compound & space group & functional & calculated band-gap energy [eV] \\
\hline
double perovskite MgLa$_2$TiO$_6$ & - & HSE06 & 5.01 \\
NbTa$_2$Mo$_5$ & I4/mmm & PBEsol & 0.00 \\